First-principles data

With SevenNet-l3i5 (machine-learned potential), we obtain for ordered Sn₀.₅Si₀.₅O₂ (P2) a lowest zone-center optical phonon frequency (negative if imaginary) of 39.42 cm^-1. With GGA-PBE, we obtain for ordered Si₀.₃₇₅Ge₀.₆₂₅ (P4̄3m) (-0.5% isotropic strain within the (001) plane) a lowest zone-center optical phonon frequency (negative if imaginary) of 85.19 cm^-1. With CHGNet 0.3.0 (machine-learned potential), we obtain for FeCo₂ (I4/mmm) (remark: doubtful: it relaxed to a cell whose proportions differ from the given one's by over 8%) a lowest zone-center optical phonon frequency (negative if imaginary) of 126.9 cm^-1. Calculations on CoCu₂ (Fm3̄m) with PET-OMat-S (machine-learned potential) yield a lowest zone-center optical phonon frequency (negative if imaginary) of 169.1 cm^-1. Calculations on MnFe2PdNi8 (P4mm) with PET-OMat-S (machine-learned potential) yield a lowest zone-center optical phonon frequency (negative if imaginary) of 105.2 cm^-1. With DFT-LDA, we obtain for Tl2TeCl6 (Fm-3m) a lowest zone-center optical phonon frequency (negative if imaginary) of -45.11 cm^-1. Calculations on ordered Si₀.₅Sn₀.₅ (R3̄m) with GGA-PBE yield a lowest zone-center optical phonon frequency (negative if imaginary) of 52.87 cm^-1. Calculations on Ga2AlSb3 (Imm2) (at 3 GPa) with GGA-PBE yield a lowest zone-center optical phonon frequency (negative if imaginary) of 52.29 cm^-1. Calculations on GaAlO3 (R3c) (at 2.5 GPa) with PET-MAD-S 1.6 (machine-learned potential) yield a lowest zone-center optical phonon frequency (negative if imaginary) of 199.8 cm^-1. With GGA-PBEsol, we obtain for marcasite-type osmium diantimonide a lowest zone-center optical phonon frequency (negative if imaginary) of 92.90 cm^-1. Calculations on AuTa (P4/mmm) with CHGNet 0.3.0 (machine-learned potential) yield a lowest zone-center optical phonon frequency (negative if imaginary) of 69.20 cm^-1. Calculations on Al2NP (P3m1) (+1% biaxial strain in the (0001) plane) with GGA-PBEsol yield a lowest zone-center optical phonon frequency (negative if imaginary) of 146.2 cm^-1. Calculations on HfTi₂CN₂ (P3m1) with PET-OMAD-S (machine-learned potential) yield a lowest zone-center optical phonon frequency (negative if imaginary) of 144.3 cm^-1. Calculations on a 2D form of BiSbSe₂Te with DFT-LDA yield a lowest zone-center optical phonon frequency (negative if imaginary) of 48.85 cm^-1. With PET-OMat-S+D3(BJ) (machine-learned potential), we obtain for BiSb₃S₂Te₄ (R3m) a lowest zone-center optical phonon frequency (negative if imaginary) of 14.43 cm^-1. Calculations on GaAlP2 (P3m1) (on the lattice of GaAlAs2) with DFT-LDA yield a lowest zone-center optical phonon frequency (negative if imaginary) of 101.2 cm^-1. With GGA-PBEsol, we obtain for ordered Sc₀.₅Al₀.₅N (P4/mmm) (-1.6% isotropic strain within the (110) plane) a lowest zone-center optical phonon frequency (negative if imaginary) of 138.9 cm^-1. Calculations on chalcopyrite CuBS₂ (-1.2% isotropic strain within the (001) plane) with GGA-PBEsol yield a lowest zone-center optical phonon frequency (negative if imaginary) of 104.0 cm^-1, an average high-frequency dielectric constant of 8.616 and a polarization-averaged long-wavelength refractive index of 2.935. Calculations on ordered Cd₀.₅Zn₀.₅Te (P4̄m2) with GGA-PBE yield a lowest zone-center optical phonon frequency (negative if imaginary) of 45.91 cm^-1. With PET-OMat-S (machine-learned potential), we obtain for Ag₂CeAs₂ (P3̄m1) a lowest zone-center optical phonon frequency (negative if imaginary) of 69.61 cm^-1. Calculations on Li₂AgF₆ (Cmmm) with SevenNet-0 (machine-learned potential) yield a lowest zone-center optical phonon frequency (negative if imaginary) of -34.37 cm^-1. With GGA-PBEsol, we obtain for cubic perovskite strontium titanate (uniaxially strained by -1% along [110]) a lowest zone-center optical phonon frequency (negative if imaginary) of -95.15 cm^-1. With PET-MAD-S 1.6 (machine-learned potential), we obtain for GeSn4S2Te3 (I4mm) a lowest zone-center optical phonon frequency (negative if imaginary) of -125.6 cm^-1. With GGA-PBE, we obtain for Ba₂SrTi₃O₉ (P3m1) a lowest zone-center optical phonon frequency (negative if imaginary) of 92.15 cm^-1, an average high-frequency dielectric constant of 5.654, a polarization-averaged long-wavelength refractive index of 2.378 and a birefringence Δn (ne − no) of -0.123.